Calculated properties

crystal & space group & case & method & remark & result \\
\hline
tetragonal HgRaBr$_4$ & I4$_1$/amd & - & r2SCAN+rVV10 & - & mercury electric field gradient (V$_{zz}$) -10.7 ×10²¹ V/m²; quadrupole asymmetry parameter for mercury 0.00; Hg NQCC (absolute value) 101 MHz; highest pure quadrupole resonance frequency of mercury 50.3 MHz \\
triclinic Ta$_3$Bi$_7$O$_{18}$ & P1 & O self-interstitial (O$_\text{i}$), in the growth regime where the defect forms most readily & r2SCAN with HSE06 band edges & further charges may be stable & formation energy with the Fermi level at midgap 0.40 eV \\
orthorhombic Zn$_5$AuCa & Pnma & 197Au Mössbauer effect & r2SCAN & - & Mössbauer quadrupole splitting of gold -1.10 mm/s; gold electric field gradient (V$_{zz}$) -10.3 ×10²¹ V/m²; quadrupole asymmetry parameter for gold 0.26 \\
rhombohedral IrAuS$_2$ & R-3m & - & r2SCAN & - & Ir NQCC (absolute value) 287 MHz; highest pure quadrupole resonance frequency of iridium 144 MHz \\
rhombohedral ZrP$_2$Se$_6$ & R3 & - & r2SCAN+rVV10 & - & single-axis rms displacement u$_{rms}$ (Zr, 0 K) 0.041 Å; single-axis rms displacement u$_{rms}$ (P, 0 K) 0.047 Å; single-axis rms displacement u$_{rms}$ (Se, 0 K) 0.048 Å \\
Ni4LuP2 & P4_2/mnm & - & r2SCAN & - & lowest plasmon frequency 19.30 eV \\
orthorhombic Co$_2$MgSc$_2$ & Immm & - & r2SCAN + spin-orbit coupling & - & orbital moment μ$_L$ of Co for spins parallel to [0.09 1 0] 0.055 Bohr magnetons; orbital moment μ$_L$ of Co for spins parallel to [1 −0.05 0] 0.048 Bohr magnetons \\
rhombohedral Ga$_4$IrRh$_2$Sr & R-3m & 193Ir Mössbauer effect & r2SCAN & - & Mössbauer quadrupole splitting of iridium -0.60 mm/s; iridium electric field gradient (V$_{zz}$) -3.91 ×10²¹ V/m²; quadrupole asymmetry parameter for iridium 0.00 \\
P4/mmm FePd(101) on Fdd2 PdF4(010) & - & - & r2SCAN+rVV10 & - & interfacial dipole energy -5.05 eV \\
Ba4Nb2TeO12 & R3m & La on Ba's site, site 3a at 0 0 0, in the growth that favours it most & r2SCAN with HSE06 band edges & further charges may be stable & formation energy with the Fermi level at midgap 0.11 eV \\
monoclinic ordered AgInTe$_{1.5}$S$_{0.5}$ & C2 & - & r2SCAN+rVV10 & - & single-axis rms displacement u$_{rms}$ (Ag, 0 K) 0.056 Å; single-axis rms displacement u$_{rms}$ (In, 0 K) 0.045 Å; single-axis rms displacement u$_{rms}$ (Te, 0 K) 0.043 Å; single-axis rms displacement u$_{rms}$ (S, 0 K) 0.055 Å \\
tetragonal Ga$_3$Ni$_4$Ca$_2$Ge & P-4m2 & - & r2SCAN & - & elastic stiffness C66 26.0 GPa \\
monoclinic SiAsS$_3$ & C2/m & - & r2SCAN + spin-orbit coupling & - & Seebeck coefficient at zero doping and 900 K with 1/τ(E) ∝ DOS(E) 72 μV K⁻¹ \\
tetragonal Ti$_4$AmSr$_2$NaO$_{12}$ & P-42m & - & r2SCAN & - & sodium electric field gradient (V$_{zz}$) -0.44 ×10²¹ V/m²; quadrupole asymmetry parameter for sodium 0.12; Na NQCC (absolute value) 1.12 MHz; highest pure quadrupole resonance frequency of sodium 0.560 MHz; titanium electric field gradient (V$_{zz}$) -1.60 ×10²¹ V/m²; quadrupole asymmetry parameter for titanium 0.53 \\
cubic Ni$_4$FeHf & F-43m & - & r2SCAN & - & B$_0$ 198 GPa \\
YVO4 & I4_1/amd & Mn substituting for Y & r2SCAN with HSE06 band edges & further charges may be stable & classical barrier for nonradiative electron capture in the 0 charge state 0.12 eV \\
β-Ga$_2$O$_3$ & - & complex formed by substitutional Sn on the Ga site and an O monovacancy (SnGa–VO) & r2SCAN & Sn_Ga–v_O(+3) is lower with its parts further apart & association energy (Sn$_\text{Ga}^{+}$ + V$_\text{O}^{2+}$ -> (Sn$_\text{Ga}$–V$_\text{O}$)$^{3+}$, positive = bound) -1.19 eV \\
SrIr2Ga2 & Fddd & 193Ir Mössbauer spectrum & r2SCAN & - & Mössbauer quadrupole splitting of iridium 4.94 mm/s; iridium electric field gradient (V$_{zz}$) 32.0 ×10²¹ V/m²; quadrupole asymmetry parameter for iridium 0.08 \\
orthorhombic AuBi$_3$O$_7$ & C222$_1$ & 197Au Mössbauer effect & r2SCAN & - & Mössbauer quadrupole splitting of gold 1.04 mm/s; gold electric field gradient (V$_{zz}$) 9.73 ×10²¹ V/m²; quadrupole asymmetry parameter for gold 0.17 \\
triclinic AgSO$_4$ & P-1 & T = 300 K & r2SCAN & - & percentage contribution of four-phonon processes to the scattering of heat-carrying phonons 14; percentage contribution of tunneling to thermal conductivity 7 \\
trigonal SiO$_2$(01-11)/orthorhombic antiperovskite Sr$_3$SiO(010) interface & - & - & r2SCAN+rVV10 & - & work of separation per unit area 2.02 J/m2; interfacial dipole energy 1.39 eV \\
orthorhombic MnCa$_3$O$_4$ & Cmmm & - & r2SCAN + spin-orbit coupling & - & orbital moment μ$_L$ of Mn for b-axis magnetisation 0.002 Bohr magnetons; m$_{orb}$(Mn) for M ∥ a 0.003 Bohr magnetons \\
monoclinic AuPtF$_6$ & C2/c & - & r2SCAN & - & gold electric field gradient (V$_{zz}$) 31.9 ×10²¹ V/m²; quadrupole asymmetry parameter for gold 0.57; Au NQCC (absolute value) 421 MHz; highest pure quadrupole resonance frequency of gold 222 MHz \\
GaNbO4 & C2/m & O vacancy, site 4i at 0.14 0 0.02 & r2SCAN with HSE06 band edges & - & number of unpaired electrons (q = -2) 2 \\